optB86b-vdW predicts that a bilayer of GaSe-type GaInSe2 (Se-In-Ga-Se from the bottom) on ZrSe2 in AbC BaaB stacking (bottom-up stacking notation, uppercase anions, strained into a commensurate 1×1 cell) (remark: not checked against measurements) has a potential step ΔV (upper minus lower vacuum) of 223.7 mV, an interlayer shear mode of rigid layers of 10.7 cm-1 and a rigid-layer breathing mode frequency of 27.1 cm-1. HSE06-D3(BJ) on r2SCAN+rVV10 geometries predicts that a ZrSSe (S-Zr-Se from the bottom) on ZrS₂ bilayer with both layers on AbC sites (bottom-up stacking notation, uppercase anions, strained into a commensurate 1×1 cell) (remark: not checked against measurements) has a potential step ΔV (upper minus lower vacuum) of -41.6 mV. rev-vdW-DF2 predicts that a bilayer of SnSSe (Se-Sn-S from the bottom) on ZrS2 in AbC AcB stacking (sites lettered from the bottom, anions in capitals, strained to a common lattice) (remark: not checked against measurements) has a potential step ΔV (upper minus lower vacuum) of -241.2 mV, an interlayer shear mode of rigid layers of 17.7 cm-1 and a rigid-layer breathing mode frequency of 35.5 cm-1. rev-vdW-DF2 gives a PtSSe (Se-Pt-S from the bottom) on PtSe₂ bilayer with the top layer displaced halfway from the AbC AcB toward the AbC BaC stacking (bottom-up stacking notation, uppercase anions, strained into a commensurate 1×1 cell) (remark: not checked against measurements) a potential step ΔV (upper minus lower vacuum) of -691.2 mV. rev-vdW-DF2 gives a bilayer of GaSe-type Ga2SSe (S-Ga-Ga-Se from the bottom) on ZrS2 in AbC BccB stacking (sites lettered from the bottom, anions in capitals, strained to a common lattice) (remark: not checked against measurements) a potential step ΔV (upper minus lower vacuum) of 282.1 mV, an interlayer shear mode of rigid layers of 13.3 cm-1 and a rigid-layer breathing mode frequency of 33.1 cm-1. HSE06-D3(BJ) on r2SCAN+rVV10 geometries predicts that a bilayer of GaSe-type GaInS2 (S-Ga-In-S from the bottom) on SnS2 in AbC AccA stacking (sites lettered from the bottom, anions in capitals, strained to a common lattice) (remark: not checked against measurements) has a potential step ΔV (upper minus lower vacuum) of -429.1 mV.